DFT results

Within r2SCAN, averaged at 300 K, CaHMnP (P4/nmm) is found to have a mean hole mass of 1.10 mₑ.
BiNi4Pb3Zr4 (P-43m) was studied in r2SCAN, quasi-harmonic to first order, where its mean linear thermal expansion at 300 K by r2SCAN equals 9.5 10⁻⁶/K, its mean linear thermal expansion from 300 to 1000 K by r2SCAN equals 9.9 10⁻⁶/K, its mean Grüneisen parameter at 300 K by r2SCAN equals 1.70 and its thermal pressure coefficient at 300 K by r2SCAN equals 3.40 MPa/K.
norsethite BaC2MgO6 (R-3m) was studied in r2SCAN meta-GGA, where its density equals 3.86 g/cm³, its energy above competing phases equals 2 meV/atom and its cohesive energy equals 5.93 eV/atom. As measured, BaC2MgO6 (norsethite, R32) has a density of 3.838 g/cm³ (powder, X-ray density).
Within r2SCAN meta-GGA, Ba2SrZr2O7 (I4/mmm) (remark: without LO-TO splitting) is found to have a top optical phonon of 724 cm-1.
Within r2SCAN+rVV10, CdLiSb (P63mc) is found to have a density of 5.55 g/cm³ and a cohesive energy of 2.32 eV/atom.
Within r2SCAN meta-GGA, As6Ca5P2 (C2/m) is found to have an electronic permittivity of 9.30, a lowest optical vibration at Γ of 75 cm⁻¹ and a highest vibration at Γ, with the longitudinal shift of 389 cm⁻¹.
Within r2SCAN meta-GGA, K3SbS3 (R3m) is found to have an electronic permittivity by r2SCAN of 3.70.
Within r2SCAN meta-GGA, AgAuS (Fddd) is found to have an energy of formation of -0.11 eV/atom.
Within r2SCAN meta-GGA, Ru2Si (Pnma) is found to have an energy of formation of -0.40 eV/atom.
Within HSE06 hybrid DFT, AsBH4 (Amm2) is found to have a calculated band gap of 5.27 eV.
LaNRh (P4/mmm) was studied in DFT (PBEsol), where its phonon-limited resistivity at 300 K equals 10.3 μΩ cm.
Cs3O3Sb (P213) was studied in DD-r2SCANH with spin-orbit coupling, where its excess of the least direct gap over the band gap by DD-r2SCANH equals 0.01 eV.